Formula	Symmetry	Method	Density [g/cm³]	Energy above competing phases [meV/atom]	Cohesive energy [eV/atom]	States at Fermi level [per eV per atom]
cubic RhZnAs	F-43m, cubic	DFT (r2SCAN)	8.08	225	3.53	0.65